{"formula": "SrSF", "sg": "C2/m", "xc": "r2SCAN", "volume per atom [Å^3/atom]": 20}
{"formula": "Sc2HfGaC", "sg": "P4/mmm", "xc": "PET-OMAD-S (machine-learned potential)", "lowest optical phonon frequency at Γ (imaginary shown as negative) [cm^-1]": 114.8}
{"formula": "SrOsIrSe6", "sg": "P312", "xc": "OFR2", "density of states within about 0.2 eV of the Fermi energy [states/eV per atom]": 0.651}
{"formula": "TiPtAuCu", "sg": "I-4m2", "xc": "r2SCAN", "remark": "doubtful", "electron-phonon resistivity at 300 K [μΩ-cm]": 41}
{"formula": "ordered Cd0.5Hg0.5S", "sg": "I-42d", "xc": "PBEsol", "calculated bandgap energy [eV]": 0.2}
{"formula": "Pb2Sn2Se2STe", "sg": "Cm", "case": "(001) plane strained biaxially by +3%, remaining dimensions unchanged", "xc": "HSE06", "shortest Pb–X distance (X in the first shell) [Å]": 2.910, "distance from Pb to its farthest first-shell neighbor [Å]": 3.459}
{"formula": "BeCdZn2S4", "sg": "R3m", "xc": "MACE-MPA-0 (machine-learned potential)", "volume per atom [Å^3/atom]": 20}
{"formula": "CaAg2SiSeS3", "sg": "P1", "xc": "r2SCAN", "electron effective mass [m_e]": 0.27}
{"formula": "MgAg2GeO4", "sg": "I-4", "xc": "PBEsol", "heat of formation [eV per atom]": -1.3}
{"formula": "IrSbSe", "sg": "Pmn21", "xc": "rev-vdW-DF2", "remark": "doubtful: it includes the strain energy of another functional's geometry", "heat of formation [eV per atom]": -0.4}
{"formula": "Mg2ZnO3", "sg": "Immm", "xc": "HSE06", "calculated bandgap energy [eV]": 4.7}
{"formula": "Hf4N4AtBr3", "sg": "Fmm2", "xc": "LAK", "remark": "doubtful: it includes the strain energy of another functional's geometry", "enthalpy of mixing ΔH_mix from the Pmmn end members HfNAt and HfNBr [meV atom⁻¹]": -2.097}
{"formula": "KNa2Hg3SbP", "sg": "R3m", "case": "on the lattice of KNa2Au3SbP", "xc": "r2SCAN+D4", "density of states within about 0.2 eV of the Fermi energy [states/eV per atom]": 0.604}
{"formula": "In3GaSb4", "sg": "I-42m", "xc": "PBEsol", "lowest optical phonon frequency at Γ (imaginary shown as negative) [cm^-1]": 38.85, "Tr(κL)/3 at 300 K [W/mK]": 10.12, "κ_lat ⊥ c at 300 K [W/mK]": 10.33, "c-axis lattice thermal conductivity at 300 K [W/mK]": 9.692, "orientation-averaged phonon thermal conductivity at 300 K for isotopically pure material [W/mK]": 10.17}
{"formula": "LaYP2", "sg": "P4/mmm", "xc": "PBEsol", "length of lattice vector a [Å]": 4.107, "lattice constant c [Å]": 5.792, "density [g/cm^3]": 4.926, "mean nearest-neighbour (NN) spacing [Å]": 2.896}
{"formula": "MoGaO3", "sg": "P21/m", "xc": "rVV10", "remark": "not the ground state", "calculated bandgap energy [eV]": 0.0}
{"formula": "ZrVGe", "sg": "I4/mmm", "xc": "HSE06", "remark": "without LO-TO splitting", "highest phonon wavenumber at q = 0 (without LO–TO splitting) [cm^-1]": 296}
{"formula": "CaZr2Ir2", "sg": "I4/mmm", "case": "under biaxial strain of +1.5% in the (001) plane", "xc": "HSE06", "calculated bandgap energy [eV]": 0.0}
{"formula": "rocksalt ZnO", "case": "under biaxial strain of -0.75% in the (110) plane", "xc": "PBEsol", "E_strain [meV atom⁻¹]": 1.405, "mean in-plane stress (negative in compression) [GPa]": -2.261}
{"formula": "Pb4SnS5", "sg": "C2/m", "xc": "PBEsol", "lowest optical phonon frequency at Γ (imaginary shown as negative) [cm^-1]": 44.37}
{"formula": "Mg6Ga3Si2Ge", "sg": "C2", "case": "under biaxial strain of -2.4% in the (001) plane", "xc": "HISS", "calculated bandgap energy [eV]": 0.0}
{"formula": "zincblende Si0.5Ge0.5", "sg": "F-43m", "case": "under biaxial strain of +0.5% in the (111) plane", "xc": "PBEsol", "volume per atom [Å^3/atom]": 21}
{"formula": "LiCuF2", "sg": "R-3m", "xc": "PBEsol+U", "volume per atom [Å^3/atom]": 11}
{"formula": "CaAgSeCl", "sg": "R-3m", "xc": "LDA", "heat of formation [eV per atom]": -1.5}